Simulation summary

r2SCAN run on NbWAl6 (P4/mmm) finished: ε″ (interband, 0.5 eV) = 39, ε″ (interband, 0.75 eV) = 15, ε″ (interband, 1 eV) = 8.9, ε″ (interband, 1.25 eV) = 8.4, ε″ (interband, 1.5 eV) = 7.9, ε″ (interband, 2 eV) = 25
r2SCAN run on monoclinic MnHf5N6 (C2/m, no. 12) finished: manganese 3d density of states at the Fermi energy per eV per manganese atom = 0.16, hafnium 5d density of states at the Fermi energy per eV per hafnium atom = 0.46, nitrogen 2p density of states at the Fermi energy per eV per nitrogen atom = 0.096
HSE06 run on tetragonal BaCaTi2N4 (P4mm, no. 99) finished: computed minimum direct band gap = 1.95 eV, computed band gap including spin-orbit coupling = 1.75 eV
r2SCAN run on triclinic RuAs3 (P-1, no. 2) finished: modulus of elasticity in shear = 90.1 GPa, elastic modulus (E) = 219 GPa, Poisson's ratio ν = 0.22, D_calc = 7.39 g/cc, modulus of hydrostatic compression = 128 GPa, universal elastic anisotropy index = 0.32